crystal & space group & method & E_f [eV per atom] \\
\hline
monoclinic Au2SiS4 & C2/m, #12 & r²SCAN+rVV10 & -0.32 \\